Computed values

According to PET-MAD-S 1.6 (machine-learned potential), NiPtPd8Bi2 [C2/m] (at 6 GPa) has a lowest optical-branch frequency at the BZ center (negative for an imaginary mode) of 70.82 cm-1.
At the r²SCAN level, rhombohedral Al4PAs3 [R3m] ((0001)-plane biaxial strain: -1%) shows a lowest optical-branch frequency at the BZ center (negative for an imaginary mode) of 64.27 cm-1, a mean κ_lat (T = 300 K) of 60.80 W/m·K, a phonon thermal conductivity perpendicular to the c-axis at 300 K of 67.81 W/m·K and a directionally averaged lattice thermal conductivity at 300 K without isotope scattering of 60.80 W/m·K.
At the r²SCAN level, cubic Sc4PSe3 [Pm-3m] ((111) in-plane biaxial strain of +2%, no out-of-plane cell relaxation) shows a lowest optical-branch frequency at the BZ center (negative for an imaginary mode) of 80.52 cm-1.
At the HSE06 level, AuLiCuPSe4 [I-4] (+1.5% uniaxial strain along [001], other dimensions held) shows a lowest optical-branch frequency at the BZ center (negative for an imaginary mode) of 10.59 cm-1.
At the SevenNet-0+D3(BJ) (machine-learned potential) level, spinel ZnGa2O4 [Fd-3m] shows a lowest optical-branch frequency at the BZ center (negative for an imaginary mode) of 114.8 cm-1.
According to r²SCAN, Au3AgZn4 [R-3m] has a lowest optical-branch frequency at the BZ center (negative for an imaginary mode) of 38.93 cm-1.
According to PBEsol, rhombohedral YNiCuZn [R3m] has a lowest optical-branch frequency at the BZ center (negative for an imaginary mode) of 96.70 cm-1, a phonon-induced electrical resistivity parallel to the basal plane at 300 K of 10.75 μΩ cm, a phonon contribution to the c-axis resistivity at 300 K of 29.23 μΩ cm, an electron-phonon coupling strength λ of 0.354 and an average distance an electron travels between collisions at 300 K of 7.602 nm.
According to PBEsol, monoclinic Zn2HgAsI3 [Pm] has a lowest optical-branch frequency at the BZ center (negative for an imaginary mode) of 22.57 cm-1.
At the r²SCAN level, trigonal Ta2TiCo9 [P-3m1] ((0001)-plane biaxial strain: -3%) shows a lowest optical-branch frequency at the BZ center (negative for an imaginary mode) of 114.1 cm-1.
According to PBEsol, Ag2CuSn [P4/mmm] has a lowest optical-branch frequency at the BZ center (negative for an imaginary mode) of 72.53 cm-1.
According to PBEsol, WZrSiGe [Pmm2] has a lowest optical-branch frequency at the BZ center (negative for an imaginary mode) of 50.40 cm-1.
At the PBEsol level, chalcopyrite AgInSe2 [I-42d] (+1% biaxial strain in the (110) plane) shows a lowest optical-branch frequency at the BZ center (negative for an imaginary mode) of 28.05 cm-1.
According to vdW-DF-cx, rhombohedral MgInAlO4 [R3m] has a lowest optical-branch frequency at the BZ center (negative for an imaginary mode) of 113.2 cm-1.
At the PBEsol level, Ta2Nb7 [C2/m] (-2% biaxial strain in the (100) plane) shows a lowest optical-branch frequency at the BZ center (negative for an imaginary mode) of 89.85 cm-1.
Experiment gives BeO (P63mc) an electronic permittivity of 2.93 (infrared Lorentz oscillator parameter), a refractive index of 1.719 (hexagonal, 293 K) and a size of the birefringence of 0.014 (single crystal). According to LDA, alpha-BeO has a lowest optical-branch frequency at the BZ center (negative for an imaginary mode) of 330.4 cm-1, a one-third of the trace of the high-frequency dielectric tensor of 3.101, a n∞ (orientational average) of 1.761 and a Δn (ne − no) of 0.018.
According to HSE06, In5Al2P4As3 [R3m] has a lowest optical-branch frequency at the BZ center (negative for an imaginary mode) of 31.17 cm-1.
At the SevenNet-l3i5 (machine-learned potential) level, tetragonal TiCu3Al4 [P4/mmm] (remark: doubtful: it relaxed to a cell whose proportions differ from the given one's by over 8%) shows a lowest optical-branch frequency at the BZ center (negative for an imaginary mode) of 35.48 cm-1.
At the PBEsol level, hexagonal LuTlSSe [P-6m2] shows a lowest optical-branch frequency at the BZ center (negative for an imaginary mode) of 34.21 cm-1, a one-third of the trace of the high-frequency dielectric tensor of 8.493, a n∞ (orientational average) of 2.914 and a Δn (ne − no) of 0.150.
According to PET-OMAD-S (machine-learned potential), orthorhombic Lu2SSe2 [Immm] has a lowest optical-branch frequency at the BZ center (negative for an imaginary mode) of 48.93 cm-1.
At the Stillinger-Weber (force field) level, trigonal Cd3HgZn2S6 [P3m1] shows a lowest optical-branch frequency at the BZ center (negative for an imaginary mode) of 36.17 cm-1.
According to rVV10, monoclinic PdNb2S4Se2 [C2/m] has a lowest optical-branch frequency at the BZ center (negative for an imaginary mode) of 73.04 cm-1.
According to PET-OMAD-S (machine-learned potential), trigonal Al4N3P [P3m1] (pressurized to 3 GPa) has a lowest optical-branch frequency at the BZ center (negative for an imaginary mode) of 116.4 cm-1.
According to PBEsol, rhombohedral In3Ga4P6As [R3m] ((0001)-plane biaxial strain: -3%) has a lowest optical-branch frequency at the BZ center (negative for an imaginary mode) of 32.89 cm-1.
According to PBEsol, Ba2HfZrP4 [P2/m] has a lowest optical-branch frequency at the BZ center (negative for an imaginary mode) of 79.04 cm-1.